Simulation summary

* gas-phase reaction ZnMe(GeH3) → ZnMe + GeH3: CCSD(T)//PBE0-D3(BJ) bond dissociation energy at 298 K (as an enthalpy) 293.6 kJ mol⁻¹
* gas-phase reaction Nb(NtBu)Br3 → Nb(NtBu)Br2 + Br: r2SCAN-D4//PBE0-D3(BJ) (remark: not checked against measurements) bond dissociation energy at 298 K (as an enthalpy) 389.1 kJ mol⁻¹
* gas-phase reaction Fe(iPr-amd)3 → Fe(iPr-amd)2 + iPr-amd, iPr-amd: N,N'-diisopropylacetamidinato: PBE0-D3(BJ) (remark: not checked against measurements; a ground state's spin is unsure) bond dissociation energy at 298 K (as an enthalpy) 172.3 kJ mol⁻¹, reaction entropy change at 298 K, 1 bar 257 J/(mol K)
* gas-phase reaction AlCl3(thf) → AlCl3 + THF, thf: tetrahydrofuran: CCSD(T)//PBE0-D3(BJ) bond dissociation energy at 298 K (as an enthalpy) 155.0 kJ mol⁻¹
* gas-phase reaction GaCl3(NH3) → GaCl3 + NH3: CCSD(T)//PBE0-D3(BJ) bond dissociation energy at 298 K (as an enthalpy) 127.3 kJ mol⁻¹
* gas-phase reaction Ir(triaz)3 → Ir(triaz)2 + triaz, triaz: 1,3-diisopropyltriazenido: PBE0-D3(BJ) (remark: not checked against measurements) bond dissociation energy at 298 K (as an enthalpy) 281.9 kJ mol⁻¹, reaction entropy change at 298 K, 1 bar 245 J/(mol K)
* gas-phase reaction S(NH2)2 → S(NH2) + NH2: CCSD(T)//PBE0-D3(BJ) (remark: not checked against measurements) bond dissociation energy at 298 K (as an enthalpy) 246.8 kJ mol⁻¹
* gas-phase reaction PbMe2 → PbMe + Me: PBE0-D3(BJ) (remark: spin-orbit coupling is treated only roughly) bond dissociation energy at 298 K (as an enthalpy) 175.8 kJ mol⁻¹, reaction entropy change at 298 K, 1 bar 132 J/(mol K)